According to HSE06, yttrium on the barium site (YBa) in hexagonal BaAuSb in No. 194 (on 1 of 8 sublattice sites) (remark: doubtful) has a total magnetic moment per cell of 0.255 μB and a largest atomic spin magnetic moment of 0.032 μB.
According to r2SCAN, As substituting for Ti in tetragonal PbTiO3 in P4mm (1 in 8) has a total magnetic moment per cell of 1 μB and a largest atomic spin magnetic moment of 0.162 μB.
At the SCAN+rVV10 level, a neutral Cu interstitial in US2O9 in P-1 (24-atom cell) shows a total magnetic moment per cell of 1 μB and a largest atomic spin magnetic moment of 0.552 μB.
At the r2SCAN level, a neutral magnesium antisite on the aluminum site (MgAl) in rhombohedral Mg2GaAl3O8 in No. 160 (56 atoms per supercell) shows a total magnetic moment per cell of 1 μB and a largest atomic spin magnetic moment of 0.175 μB.
At the r2SCAN level, the neutral copper interstitial (Cu_i) in hexagonal TiSiO4 in No. 186 (36 atoms per supercell) shows a total magnetic moment per cell of 1 μB and a largest atomic spin magnetic moment of 0.297 μB.
At the r2SCAN+rVV10 level, Sb substituting for Se in K5CoSeO2 in P4/mmm (1 in 4) shows a total magnetic moment per cell of 9 μB and a largest atomic spin magnetic moment of 1.910 μB.
According to r2SCAN, the neutral hydrogen interstitial (H_i) in trigonal KNiIrCl6 in No. 149 (27 atoms per supercell) has a total magnetic moment per cell of 5 μB and a largest atomic spin magnetic moment of 1.582 μB.
At the r2SCAN level, a neutral H interstitial in K2MnSe2 in Ibam (30-atom cell) (remark: not the ground state) shows a total magnetic moment per cell of 29 μB and a largest atomic spin magnetic moment of 4.420 μB.
According to r2SCAN, a neutral aluminum antisite on the arsenic site (AlAs) in orthorhombic Ga3AlAs2Sb2 in No. 35 (32 atoms per supercell) (remark: doubtful) has a total magnetic moment per cell of 0.296 μB and a largest atomic spin magnetic moment of 0.043 μB.
According to r2SCAN+rVV10, a neutral silver antisite on the vanadium site (Ag_V) in tetragonal AgCu2VSe4 in No. 111 (32 atoms per supercell) (remark: doubtful: the moment doesn't fit the electron count, so bands are partly filled on this k-mesh) has a total magnetic moment per cell of 3.608 μB and a largest atomic spin magnetic moment of 0.315 μB.
According to r2SCAN, bismuth on the cadmium site (BiCd) in rhombohedral MgCdZn2O4 in No. 160 (on 1 of 4 sublattice sites) has a total magnetic moment per cell of 0.904 μB and a largest atomic spin magnetic moment of 0.064 μB.
At the LDA level, chlorine on the oxygen site (Cl_O) in tetragonal LaVO4 in No. 88 (12.5% Cl substitution) shows a total magnetic moment per cell of 1 μB and a largest atomic spin magnetic moment of 0.960 μB.
At the r2SCAN level, a neutral Rb vacancy in Rb2Na3Br5 in C2/m (30-atom cell) shows a total magnetic moment per cell of 1 μB and a largest atomic spin magnetic moment of 0.115 μB.
According to HSE06, a neutral platinum vacancy defect (VPt) in a sheet of Pt3NiO8 (36 atoms per supercell) (remark: doubtful) has a total magnetic moment per cell of 4 μB.
At the optB88-vdW level, manganese on the tin site (MnSn) in orthorhombic Sr2SnO4 in No. 64 (on 1 of 4 sublattice sites) shows a total magnetic moment per cell of 3 μB and a largest atomic spin magnetic moment of 2.591 μB.
At the r2SCAN+D3(BJ) level, Sb substituting for Te (next to 3 Cd and 1 Mg) in Mg3Cd3S4Te2 in P3m1 (1 in 8) (remark: doubtful: the moment doesn't fit the electron count, so bands are partly filled on this k-mesh) shows a total magnetic moment per cell of 0.556 μB and a largest atomic spin magnetic moment of 0.167 μB.
At the r2SCAN level, a neutral aluminum vacancy defect (VAl) (next to 4 As) in orthorhombic InAlPAs in No. 25 (32 atoms per supercell) (remark: doubtful: the moment doesn't fit the electron count, so bands are partly filled on this k-mesh) shows a total magnetic moment per cell of 1.663 μB and a largest atomic spin magnetic moment of 0.294 μB.
At the r2SCAN level, a neutral oxygen vacancy defect (VO) (6-fold site) in trigonal Ba3SrFe2O9 in No. 164 (45 atoms per supercell) (remark: not the ground state) shows a total magnetic moment per cell of 20 μB and a largest atomic spin magnetic moment of 2.973 μB.
According to LDA, iridium on the tin site (IrSn) in orthorhombic SrSnO3 in No. 74 (on 1 of 6 sublattice sites) has a total magnetic moment per cell of 1 μB and a largest atomic spin magnetic moment of 0.574 μB.
At the r2SCAN+rVV10 level, W substituting for Re in ReO2F3 in P21/c (1 in 8) shows a total magnetic moment per cell of 1 μB and a largest atomic spin magnetic moment of 0.691 μB.
At the PBEsol+SOC level, antimony on the copper site (SbCu) in orthorhombic CaCuPtO4 in No. 74 (on 1 of 4 sublattice sites) shows a total magnetic moment per cell of 1.99 μB, a largest atomic spin magnetic moment of 0.520 μB and a maximum magnitude of the site-projected orbital moment of 0.028 μB.
At the r2SCAN+rVV10 level, a neutral zinc vacancy defect (VZn) in tetragonal TiNi9Zn2 in No. 123 (48 atoms per supercell) (remark: doubtful) shows a total magnetic moment per cell of 12.63 μB.
According to PBEsol, a neutral indium vacancy defect (VIn) (site 4 of 5) in monoclinic In5GaP6 in No. 8 (36 atoms per supercell) (remark: doubtful) has a total magnetic moment per cell of 0.188 μB and a largest atomic spin magnetic moment of 0.093 μB.
At the r2SCAN+rVV10 level, rhodium on the cobalt site (RhCo) in rhombohedral CoCuO3 in No. 148 (on 1 of 8 sublattice sites) (remark: doubtful: the cells may be in different spin or electronic states, so their differences needn't come from the stated change) shows a total magnetic moment per cell of 15.95 μB.